Computed values

Formula & Space group & Theory & Result & observed \\
\hline
ScPd$_2$Al$_4$ & R$\bar{3}$m & DFT-PBEsol & density 5.33 g/cm³; energy above competing phases 47 meV/atom; states at Fermi level 0.24 per eV per atom & - \\
CrSnSe2 & I4/mmm & DFT (r2SCAN) & density 5.22 g/cm³; energy above competing phases 211 meV/atom; cohesive energy 3.37 eV/atom; states at Fermi level 0.40 per eV per atom & - \\
Ga$_7$Al$_4$As$_{11}$ & R3m & DFT (r2SCAN) & density 4.70 g/cm³; energy above competing phases 0 meV/atom; cohesive energy 3.51 eV/atom & - \\
CoPd$_5$Ge$_3$ & R3m & DFT (r2SCAN) & density 10.19 g/cm³; energy above competing phases 39 meV/atom; cohesive energy 4.50 eV/atom; states at Fermi level 0.28 per eV per atom & - \\
Ba$_3$Sm$_2$O$_6$ & R$\bar{3}$c & r²SCANh & density 6.58 g/cm³; energy above competing phases 50 meV/atom & - \\
ZnGa$_2$TiO$_6$ & P1 & DFT (r2SCAN) & density 5.39 g/cm³; energy above competing phases 74 meV/atom; cohesive energy 5.22 eV/atom & - \\
Ba$_2$LuO$_5$ & P1 & DFT (r2SCAN) & density 6.48 g/cm³; energy above competing phases 79 meV/atom; cohesive energy 5.49 eV/atom; states at Fermi level 0.20 per eV per atom & - \\
Y$_2$Ge$_3$N$_4$ & I4/mmm & DFT (r2SCAN) & density 6.11 g/cm³; energy above competing phases 309 meV/atom; cohesive energy 4.96 eV/atom; states at Fermi level 0.15 per eV per atom & - \\
α-quartz GeO2 & P3121 & r²SCAN+U & density 4.26 g/cm³ & density 4.25 g/cm³ (hexagonal, 298 K) \\
LaGa3O3 & P-3 & DFT (r2SCAN) & density 5.63 g/cm³; energy above competing phases 242 meV/atom; cohesive energy 4.87 eV/atom; states at Fermi level 0.08 per eV per atom & - \\
VAu$_2$N & I4/mmm & DFT (r2SCAN) & density 12.63 g/cm³; energy above competing phases 341 meV/atom; cohesive energy 4.41 eV/atom; states at Fermi level 0.50 per eV per atom & - \\
K$_6$Ag$_6$BrF$_{23}$ & Cm & DFT (r2SCAN) & density 3.77 g/cm³; energy above competing phases 28 meV/atom; cohesive energy 3.07 eV/atom & - \\